First-principles data

Crystal  Space group  Functional  Result
NiAs-type NiBi  -  r2SCAN  density 11.56 g/cm³; cohesive energy 3.44 eV/atom; states at Fermi level 0.626 per eV per atom
Be3B13N15  R3m  r2SCAN  density 3.18 g/cm³; energy above competing phases 170 meV/atom; cohesive energy 6.46 eV/atom
Mg3CdIn8S16  P2/m  r²SCAN+rVV10  density 4.31 g/cm³; energy above competing phases 16 meV/atom; cohesive energy 3.74 eV/atom
Ba2WO2N2  P2_1/c  r2SCAN  density 6.49 g/cm³; energy above competing phases -61 meV/atom; cohesive energy 5.90 eV/atom
RhSn11Ge3SbO32  C2/m  r2SCAN  density 6.83 g/cm³; energy above competing phases 37 meV/atom; cohesive energy 4.80 eV/atom
BiZr31O64  Amm2  r2SCAN  density 6.17 g/cm³; energy above competing phases 34 meV/atom; cohesive energy 7.38 eV/atom
LiCu2Cd4Ga3Se10  C2  r2SCAN  density 5.31 g/cm³; energy above competing phases 44 meV/atom; cohesive energy 3.08 eV/atom
BaPbSb2(PO4)4(P2O7)  P3  r²SCAN+rVV10  density 4.42 g/cm³; energy above competing phases 55 meV/atom; cohesive energy 5.12 eV/atom
KCu3O4  P4/mmm  r²SCAN+U  density 4.23 g/cm³; energy above competing phases 42 meV/atom
ThAuH  Cmcm  r2SCAN  density 13.24 g/cm³; energy above competing phases -37 meV/atom; cohesive energy 4.59 eV/atom; states at Fermi level 0.48 per eV per atom
Cu11Au7Si2  C2  r2SCAN  density 12.79 g/cm³; energy above competing phases 31 meV/atom; cohesive energy 3.84 eV/atom; states at Fermi level 0.28 per eV per atom
HgTi2S4  P2/m  r2SCAN  density 3.97 g/cm³; energy above competing phases 24 meV/atom; cohesive energy 4.36 eV/atom; states at Fermi level 0.28 per eV per atom